Simulation summary

Calculations on C$_{19}$H$_{14}$O$_{2}$ [P$\bar{1}$, #2] with r2SCAN+rVV10 yield a formation energy of -0.08 eV atom⁻¹.
With DFT (r2SCAN), we obtain for FePt$_{4}$CuGa$_{2}$ [P4/mmm, #123] an optical absorption per unit volume of a small spherical particle in water between 400 and 700 nm of 17 μm²/μm³ and an optical absorption per unit volume of a small spherical particle in water between 700 and 1350 nm of 5.4 μm²/μm³.
With DFT (r2SCAN), we obtain for Gd3Lu5O12 [P1] a Pugh ratio (K/G) of 2.29, a longitudinal elastic wave velocity (v$_{l}$) of 5.27 km s⁻¹, a v$_{t}$ of 2.77 km s⁻¹, a mean sound speed of 3.10 km s⁻¹, a Θ$_{D}$ of 378 K and a glass limit of κ$_{lat}$ of 1.0 W m⁻¹ K⁻¹.
With DFT (r2SCAN), we obtain for palladium dioxide [Pnnm, #58] a hole effective mass along the b axis of 0.79 m_0, a c-axis hole mass m$_{h}$,c of 2.6 m_0 and an effective hole mass parallel to a of 2.6 m_0.
Calculations on MgRhIrO6 [P-31c] with DFT (r2SCAN) yield an average atomic basin volume of magnesium from Bader analysis of 4.2 Å3, an average atomic basin volume of rhodium from Bader analysis of 10.9 Å3, an average atomic basin volume of iridium from Bader analysis of 10.8 Å3 and an average atomic basin volume of oxygen from Bader analysis of 10.9 Å3.
With DFT (r2SCAN), we obtain for Heusler Rh$_{2}$MnSn [Fm$\bar{3}$m, #225] a wavelength of the dip in R(λ) of 440 nm and a reflectivity at the dip of 37 %.
Calculations on Ba$_{2}$CaIr [Immm, #71] with r2SCAN+rVV10 yield a formation energy of -0.20 eV atom⁻¹.
Calculations on HgGa$_{4}$Sb$_{4}$Te [R3m, #160] with r2SCAN+rVV10 shifted to the HSE06 gap yield a static refractive index n(0) of 3.73, an optical dielectric constant of 13.9, a refractive index at a wavelength of 589 nm of 4.68, a long-wavelength Δn of 0.031, a birefringence at a wavelength of 589 nm of 0.537 and a direct absorption edge (α = 1 μm⁻¹) of 0.71 eV.
With DFT (r2SCAN), we obtain for FeAs$_{4}$ [C222$_{1}$, #20] a zz component of the Fe electric-field-gradient tensor in its principal axis system of -3.02 ×10²¹ V/m² and a Fe quadrupolar asymmetry parameter η$_{Q}$ of 0.22.
With r2SCAN+rVV10, we obtain for SrPbSn2Cl8 [P-1] an average atomic basin volume of strontium from Bader analysis of 19.4 Å3, an average atomic basin volume of lead from Bader analysis of 24.9 Å3, an average atomic basin volume of tin from Bader analysis of 24.8 Å3 and an average atomic basin volume of chlorine from Bader analysis of 33.6 Å3.
With r2SCAN+rVV10, we obtain for GeClF [P1] an electron DOS mass m$_{de}$ of 5.4 m_0, a N$_{C}$ (300 K) of 3.2e+20 per cm³, an energy offset of the second conduction band from the first of 0.21 eV, a hole effective mass m$_{p}$* of 2.5 m_0, a hole density-of-states effective mass of 6.1 m_0 and a VB effective density of states at 300 K of 3.8e+20 per cm³.
Calculations on Sc$_{2}$CoNi$_{3}$ [R$\bar{3}$m, #166] with DFT (r2SCAN) yield a density of states at the Fermi level of 0.60 per eV per atom.
With DFT (r2SCAN), we obtain for fcc holmium a shear modulus μ of 21.9 GPa, an E-modulus of 55.8 GPa, a negative ratio of transverse to axial strain of 0.27, a density ρ of 8.86 g/cm3, a bulk modulus −V(∂P/∂V) of 40.6 GPa and a Ranganathan–Ostoja-Starzewski anisotropy index of 1.2. Experiment gives Ho (A3 (hexagonal), P63/mmc) a shear modulus of 26.67 GPa. Experiment gives Ho (P63/mmc) a bulk modulus of 41 GPa (polycrystal, 298 K). Experiment gives Ho (hcp, P63/mmc) a Young's modulus of 65.2 GPa (300 K), a Poisson's ratio of 0.237 and a density of 8.795 g/cm³.
With DFT (r2SCAN), we obtain for Ca$_{4}$ZnAl [P4/mmm, #123] a J$_{s}$ of 0.026 T and a P(E$_{F}$) of -6 %.
With DFT (r2SCAN), we obtain for Ti$_{4}$C$_{2}$BiAs [P$\bar{6}$m2, #187] an ε$_{2}$^inter(3 eV) of 13 and an ε$_{2}$^inter(5 eV) of 13.
Calculations on SrBiCuSe$_{3}$ [P2$_{1}$/m, #11] with r2SCAN+rVV10 yield a shortest Cu–Se distance of 2.46 Å, a shortest Bi–Se distance of 2.89 Å and a shortest Sr–Se distance of 3.14 Å.